Computed values

Within transition-state theory on r2SCAN+rVV10, one Mn adatom on strained Cu(110) (ε_xx = ε_yy = +1.5%) (remark: not checked against measurements; only a scale, as the barrier is under 3 kT) is found to have an adatom hop rate per path along the easy diffusion direction at 250 °C of 1.1e+11 s⁻¹ and an adatom hop rate per path along the easy diffusion direction at 400 °C of 2e+11 s⁻¹.

a lone Si ad-atom directly on RuO2(110), with no layer in between was studied in transition-state theory on RPBE with rev-vdW-DF2's prefactor (remark: the same calculation in r2SCAN+rVV10 missed its lab check on barriers; the slab's magnetism may be an artefact), where its adatom hop rate per path along the easy diffusion direction at 25 °C equals 0.31 s⁻¹, its adatom hop rate per path along the easy diffusion direction at 100 °C equals 130 s⁻¹, its adatom hop rate per path along the easy diffusion direction at 250 °C equals 120000 s⁻¹ and its adatom hop rate per path along the easy diffusion direction at 400 °C equals 5.4e+06 s⁻¹.

Within transition-state theory on r2SCAN+rVV10, a single Mn adatom on monolayer 1T-ZrS2 (remark: this method missed its lab check on barriers; may depend on the cell and k-mesh) is found to have an adatom hop rate per path along the easy diffusion direction at 25 °C of 22 s⁻¹, an adatom hop rate per path along the easy diffusion direction at 100 °C of 4100 s⁻¹, an adatom hop rate per path along the easy diffusion direction at 250 °C of 1.6e+06 s⁻¹ and an adatom hop rate per path along the easy diffusion direction at 400 °C of 4.2e+07 s⁻¹.

Within transition-state theory on rev-vdW-DF2, a single Bi adatom on bare MgO(100) (remark: the same calculation in r2SCAN+rVV10 missed its lab check on barriers; the search for paths was incomplete; a saddle lies slightly off the traced path; the saddle is unconfirmed; assumes that the spin changes freely along the path; the prefactor is assumed, and may be tenfold off) is found to have an adatom hop rate per path along the easy diffusion direction at 25 °C of 9.8e+08 s⁻¹, an adatom hop rate per path along the easy diffusion direction at 100 °C of 7.1e+09 s⁻¹, an adatom hop rate per path along the easy diffusion direction at 250 °C of 7.4e+10 s⁻¹ and an adatom hop rate per path along the easy diffusion direction at 400 °C of 2.9e+11 s⁻¹.

Within transition-state theory on rev-vdW-DF2, an isolated Sn adatom on the clean, Ti-terminated TiN(111) surface (remark: the same calculation in r2SCAN+rVV10 missed its lab check on barriers; the program warned about an electronic state; only a scale, as the barrier is under 3 kT) is found to have an adatom hop rate per path along the easy diffusion direction at 250 °C of 1e+11 s⁻¹ and an adatom hop rate per path along the easy diffusion direction at 400 °C of 1.9e+11 s⁻¹.

a single H adatom on Os(0001) was studied in transition-state theory on PBEsol with r2SCAN+rVV10's prefactor (remark: the same calculation in r2SCAN+rVV10 missed its lab check on barriers), where its adatom hop rate per path along the easy diffusion direction at 25 °C equals 1.7e+11 s⁻¹ and its adatom hop rate per path along the easy diffusion direction at 100 °C equals 4.1e+11 s⁻¹.

an isolated Ni adatom on Ta(110) under 1.5% biaxial compressive strain was studied in transition-state theory on PBEsol with r2SCAN+rVV10's prefactor (remark: not checked against measurements), where its adatom hop rate per path along the easy diffusion direction at 25 °C equals 13000 s⁻¹, its adatom hop rate per path along the easy diffusion direction at 100 °C equals 580000 s⁻¹, its adatom hop rate per path along the easy diffusion direction at 250 °C equals 4.2e+07 s⁻¹ and its adatom hop rate per path along the easy diffusion direction at 400 °C equals 4.5e+08 s⁻¹.

a bismuth adatom on rhodium (110) was studied in transition-state theory on PBEsol (remark: the same calculation in r2SCAN+rVV10 missed its lab check on barriers), where its adatom hop rate per path along the easy diffusion direction at 25 °C equals 670 s⁻¹, its adatom hop rate per path along the easy diffusion direction at 100 °C equals 48000 s⁻¹, its adatom hop rate per path along the easy diffusion direction at 250 °C equals 6.4e+06 s⁻¹ and its adatom hop rate per path along the easy diffusion direction at 400 °C equals 9.5e+07 s⁻¹.

a lone O ad-atom directly on RuAl(110), with no layer in between was studied in transition-state theory on r2SCAN+rVV10 with rev-vdW-DF2's prefactor (remark: this method missed its lab check on barriers; the slab's magnetism may be an artefact), where its adatom hop rate per path along the easy diffusion direction at 25 °C equals 2.5 s⁻¹, its adatom hop rate per path along the easy diffusion direction at 100 °C equals 830 s⁻¹, its adatom hop rate per path along the easy diffusion direction at 250 °C equals 630000 s⁻¹ and its adatom hop rate per path along the easy diffusion direction at 400 °C equals 2.5e+07 s⁻¹.

a single Mg adatom on W(211) was studied in transition-state theory on r2SCAN+rVV10 with PBEsol's prefactor (remark: this method missed its lab check on barriers; the program warned about an electronic state; the slab's magnetism may be an artefact), where its adatom hop rate per path along the easy diffusion direction at 25 °C equals 2.4e+08 s⁻¹, its adatom hop rate per path along the easy diffusion direction at 100 °C equals 1.6e+09 s⁻¹, its adatom hop rate per path along the easy diffusion direction at 250 °C equals 1.4e+10 s⁻¹ and its adatom hop rate per path along the easy diffusion direction at 400 °C equals 4.7e+10 s⁻¹.

Within transition-state theory on r2SCAN+rVV10, a germanium adatom on aluminum (111) (remark: this method missed its lab check on barriers; the prefactor is assumed, and may be tenfold off; only a scale, as the barrier is under 3 kT) is found to have an adatom hop rate per path along the easy diffusion direction at 25 °C of 8.2e+11 s⁻¹, an adatom hop rate per path along the easy diffusion direction at 100 °C of 1.5e+12 s⁻¹, an adatom hop rate per path along the easy diffusion direction at 250 °C of 3.4e+12 s⁻¹ and an adatom hop rate per path along the easy diffusion direction at 400 °C of 5.7e+12 s⁻¹.

Within transition-state theory on PBEsol with r2SCAN+rVV10's prefactor, an isolated Co adatom on Mo(110) with 25% Ag in the top layer (remark: not checked against measurements; functionals disagree on its spin; the added element's arrangement is assumed) is found to have an adatom hop rate per path along the easy diffusion direction at 25 °C of 1.4e-09 s⁻¹, an adatom hop rate per path along the easy diffusion direction at 100 °C of 2.8e-05 s⁻¹, an adatom hop rate per path along the easy diffusion direction at 250 °C of 2.2 s⁻¹ and an adatom hop rate per path along the easy diffusion direction at 400 °C of 1200 s⁻¹.

Within transition-state theory on RPBE with r2SCAN+rVV10's prefactor, a single Co adatom on S-covered Pt(111) (θ_S = 0.25 ML) (remark: not checked against measurements; the added element's arrangement is assumed) is found to have an adatom hop rate per path along the easy diffusion direction at 25 °C of 200000 s⁻¹, an adatom hop rate per path along the easy diffusion direction at 100 °C of 5.6e+06 s⁻¹, an adatom hop rate per path along the easy diffusion direction at 250 °C of 2.6e+08 s⁻¹ and an adatom hop rate per path along the easy diffusion direction at 400 °C of 2.1e+09 s⁻¹.

Within transition-state theory on r2SCAN+rVV10, an oxygen adatom on iridium (100) (remark: this method missed its lab check on barriers) is found to have an adatom hop rate per path along the easy diffusion direction at 25 °C of 7e+07 s⁻¹, an adatom hop rate per path along the easy diffusion direction at 100 °C of 7.4e+08 s⁻¹, an adatom hop rate per path along the easy diffusion direction at 250 °C of 1.1e+10 s⁻¹ and an adatom hop rate per path along the easy diffusion direction at 400 °C of 4.9e+10 s⁻¹.

a single F adatom on Zr(0001) was studied in transition-state theory on PBEsol (remark: the same calculation in r2SCAN+rVV10 missed its lab check on barriers), where its adatom hop rate per path along the easy diffusion direction at 25 °C equals 4e+07 s⁻¹, its adatom hop rate per path along the easy diffusion direction at 100 °C equals 4.2e+08 s⁻¹, its adatom hop rate per path along the easy diffusion direction at 250 °C equals 6.1e+09 s⁻¹ and its adatom hop rate per path along the easy diffusion direction at 400 °C equals 2.7e+10 s⁻¹.

Within transition-state theory on r2SCAN+rVV10 with RPBE's prefactor, one Al adatom on strained Co(0001) (ε_xx = ε_yy = +1.5%) (remark: not checked against measurements; only a scale, as the barrier is under 3 kT) is found to have an adatom hop rate per path along the easy diffusion direction at 400 °C of 1.5e+11 s⁻¹.

Within transition-state theory on rev-vdW-DF2, an isolated Ga adatom on clean β-Mo2N(001) (remark: the same calculation in r2SCAN+rVV10 missed its lab check on barriers) is found to have an adatom hop rate per path along the easy diffusion direction at 25 °C of 0.79 s⁻¹, an adatom hop rate per path along the easy diffusion direction at 100 °C of 300 s⁻¹, an adatom hop rate per path along the easy diffusion direction at 250 °C of 260000 s⁻¹ and an adatom hop rate per path along the easy diffusion direction at 400 °C of 1.1e+07 s⁻¹.

a hafnium adatom on palladium (111) was studied in transition-state theory on r2SCAN+rVV10 with PBEsol's prefactor (remark: this method missed its lab check on barriers; the slab's magnetism may be an artefact), where its adatom hop rate per path along the easy diffusion direction at 25 °C equals 3.8e+10 s⁻¹ and its adatom hop rate per path along the easy diffusion direction at 100 °C equals 8.6e+10 s⁻¹.